Simulation summary

transition-state theory on rev-vdW-DF2//r²SCAN+rVV10 run on amorphous Si3N4 with 4.3 F and 4.3 NH per nm², tetrakis(tert-butoxo)hafnium adsorbed, 1.16 nm² cell (remark: not checked against measurements; crowded by its periodic images; one patch of a glass that a learned potential made; the slab has a lower form) finished: Ea(molecular desorption, 250 °C) in the Arrhenius rate law = 0.98 eV, log10 of the rate coefficient for molecular desorption in s⁻¹ at 150 °C = 8.9, log10 of the rate coefficient for molecular desorption in s⁻¹ at 250 °C = 11.1, log10 of the rate coefficient for molecular desorption in s⁻¹ at 350 °C = 12.7
transition-state theory on r²SCAN+rVV10 run on amorphous SiO2 with 4.1 OH per nm², carrying the product of O-H* + Mo(MeCp)(CO)2(NO) → O-Mo(CO)2(NO)* + MeCpH, H2 adsorbed, surface cell area 1.45 nm² (remark: not checked against measurements; one patch of a glass that a learned potential made; the slab has a lower form) finished: Ea(molecular desorption, 250 °C) in the Arrhenius rate law = 0.20 eV, log10 of the pre-exponential factor for molecular desorption in s⁻¹ at 250 °C = 14.9, log10 of the rate coefficient for molecular desorption in s⁻¹ at 150 °C = 12.5, log10 of the rate coefficient for molecular desorption in s⁻¹ at 250 °C = 12.9
transition-state theory on r²SCAN+rVV10 run on bare (0001) face of ruthenium, bis(ethylcyclopentadienyl)ruthenium adsorbed on a full inhibitor layer of FC6H4NH2 (bound by FC6H4NH2 → C6H5NF* + ½ H2; 2.5 per nm²), less one molecule per cell,, surface cell area 1.57 nm² (remark: not checked against measurements; with estimated vibrations) finished: Ea(molecular desorption, 250 °C) in the Arrhenius rate law = 0.98 eV, log10 of the pre-exponential factor for molecular desorption in s⁻¹ at 250 °C = 18.2, log10 of the rate coefficient for molecular desorption in s⁻¹ at 150 °C = 6.6, log10 of the rate coefficient for molecular desorption in s⁻¹ at 250 °C = 8.8, log10 of the rate coefficient for molecular desorption in s⁻¹ at 350 °C = 10.3
transition-state theory on optB88-vdW//r²SCAN+rVV10 run on clean (001) surface of C54-type TiSi2, bis(ethylbenzene)molybdenum adsorbed, surface cell area 1.57 nm² (remark: not checked against measurements; a structure isn't fully relaxed; the adsorbed molecule has a nearly broken bond; the slab has a lower form) finished: Ea(molecular desorption, 250 °C) in the Arrhenius rate law = 2.67 eV, log10 of the rate coefficient for molecular desorption in s⁻¹ at 150 °C = -12.0, log10 of the rate coefficient for molecular desorption in s⁻¹ at 250 °C = -5.9, log10 of the rate coefficient for molecular desorption in s⁻¹ at 350 °C = -1.8, log10 of the rate coefficient for molecular desorption in s⁻¹ at 450 °C = 1.1
transition-state theory on HSE06-D3(BJ)//r²SCAN+rVV10 run on amorphous MoO3 with 4.1 OH/nm² (model of the native oxide on Mo), tetrakis(dimethylamido)hafnium adsorbed on a full inhibitor layer of bis(dimethylamino)dimethylsilane (bound by SiMe2(NMe2)2 + H* → SiC4H12N* + C2H7N; 2.0 per nm²), surface cell area 1.46 nm² (remark: not checked against measurements; one patch of a glass that a learned potential made; with estimated vibrations) finished: Ea(molecular desorption, 250 °C) in the Arrhenius rate law = 1.09 eV, log10 of the rate coefficient for molecular desorption in s⁻¹ at 150 °C = 7.5, log10 of the rate coefficient for molecular desorption in s⁻¹ at 250 °C = 10.0, log10 of the rate coefficient for molecular desorption in s⁻¹ at 350 °C = 11.6
transition-state theory on rev-vdW-DF2//r²SCAN+rVV10 run on a-Al2O3 surface covered with fluorine at 7.2 atoms/nm², tricarbonyl(2,3-dimethylbutadiene)ruthenium adsorbed, surface cell area 1.11 nm² (remark: not checked against measurements; one patch of a glass that a learned potential made; the slab has a lower form) finished: Ea(molecular desorption, 250 °C) in the Arrhenius rate law = 0.95 eV, log10 of the rate coefficient for molecular desorption in s⁻¹ at 150 °C = 7.2, log10 of the rate coefficient for molecular desorption in s⁻¹ at 250 °C = 9.4, log10 of the rate coefficient for molecular desorption in s⁻¹ at 350 °C = 10.9, log10 of the rate coefficient for molecular desorption in s⁻¹ at 450 °C = 11.9
transition-state theory on rev-vdW-DF2//r²SCAN+rVV10 run on hydroxylated ZrO2(-111) in the monoclinic phase, with 4.5 bridging OH/nm², (benzene)(1,3-cyclohexadiene)ruthenium adsorbed, surface cell area 1.33 nm² (remark: not checked against measurements) finished: Ea(molecular desorption, 250 °C) in the Arrhenius rate law = 0.66 eV, log10 of the rate coefficient for molecular desorption in s⁻¹ at 150 °C = 10.2, log10 of the rate coefficient for molecular desorption in s⁻¹ at 250 °C = 11.8, log10 of the rate coefficient for molecular desorption in s⁻¹ at 350 °C = 12.8
transition-state theory on optB88-vdW//r²SCAN+rVV10 run on bare Pnma-NiSi(010) (b < a, c), MoCl5 adsorbed on a full inhibitor layer of butanethiol (bound by BuSH → C4H9S* + H*; 4.4 per nm²), surface cell area 1.13 nm² (remark: not checked against measurements; each molecule is taken to wait as the bound ion; the adsorbed precursor is ionized, so this holds only at about one per cell; the slab has a lower form; with estimated vibrations) finished: Ea(molecular desorption, 400 °C) in the Arrhenius rate law = 1.46 eV, log10 of the rate coefficient for molecular desorption in s⁻¹ at 250 °C = 2.7, log10 of the rate coefficient for molecular desorption in s⁻¹ at 400 °C = 5.9, log10 of the rate coefficient for molecular desorption in s⁻¹ at 550 °C = 7.9
transition-state theory on rev-vdW-DF2//r²SCAN+rVV10 run on bare (110) face of molybdenum, MoCl5 adsorbed on a full inhibitor layer of hexanethiol (bound by HexSH → C6H13S* + ½ H2; 5.9 per nm²), less one molecule per cell,, surface cell area 1.54 nm² (remark: not checked against measurements; it binds more strongly between the inhibitors; the adsorbed precursor is ionized, so this holds only at about one per cell; the reference layer relaxed to a lower form; with estimated vibrations) finished: Ea(molecular desorption, 400 °C) in the Arrhenius rate law = 1.29 eV, log10 of the rate coefficient for molecular desorption in s⁻¹ at 250 °C = 4.4, log10 of the rate coefficient for molecular desorption in s⁻¹ at 400 °C = 7.2, log10 of the rate coefficient for molecular desorption in s⁻¹ at 550 °C = 8.9
transition-state theory on HSE06-D3(BJ)//r²SCAN+rVV10 run on a-HfO2 with an OH site density of 6.7 sites/nm², (dimethylamino)dimethyl(octyl)silane adsorbed, surface cell area 2.39 nm² (remark: not checked against measurements; includes a rearrangement of the surface; one patch of a glass that a learned potential made) finished: Ea(molecular desorption, 250 °C) in the Arrhenius rate law = 2.07 eV, log10 of the rate coefficient for molecular desorption in s⁻¹ at 150 °C = -4.4, log10 of the rate coefficient for molecular desorption in s⁻¹ at 250 °C = 0.3, log10 of the rate coefficient for molecular desorption in s⁻¹ at 350 °C = 3.5, log10 of the rate coefficient for molecular desorption in s⁻¹ at 450 °C = 5.8
transition-state theory on r²SCAN+rVV10 run on adsorbate-free Ge(100) with p(2×2) dimer buckling, (tert-butyl)phosphine adsorbed, surface cell area 1.28 nm² finished: Ea(molecular desorption, 250 °C) in the Arrhenius rate law = 1.43 eV, log10 of the pre-exponential factor for molecular desorption in s⁻¹ at 250 °C = 17.1, log10 of the rate coefficient for molecular desorption in s⁻¹ at 150 °C = 0.1, log10 of the rate coefficient for molecular desorption in s⁻¹ at 250 °C = 3.4, log10 of the rate coefficient for molecular desorption in s⁻¹ at 350 °C = 5.6, log10 of the rate coefficient for molecular desorption in s⁻¹ at 450 °C = 7.2
transition-state theory on optB88-vdW//r²SCAN+rVV10 run on bare (111) face of copper, bis(N,N'-diisopropylacetamidinato)cobalt adsorbed, surface cell area 1.48 nm² (remark: not checked against measurements; a lower, reacted state exists; the adsorbed molecule has a nearly broken bond) finished: Ea(molecular desorption, 250 °C) in the Arrhenius rate law = 1.88 eV, log10 of the rate coefficient for molecular desorption in s⁻¹ at 150 °C = 0.7, log10 of the rate coefficient for molecular desorption in s⁻¹ at 250 °C = 5.0, log10 of the rate coefficient for molecular desorption in s⁻¹ at 350 °C = 7.9, log10 of the rate coefficient for molecular desorption in s⁻¹ at 450 °C = 10.0